Calculated properties

formula	space group	functional	Tr(κL)/3 at 300 K [W m⁻¹ K⁻¹]	average lattice thermal conductivity of the isotopically pure crystal at 300 K [W m⁻¹ K⁻¹]	measured
rock salt PbSe	Fm3̄m	DFT (PBEsol)	1.994	2.004	thermal conductivity 1.7 W/(m K) (cubic, single crystal, 300 K)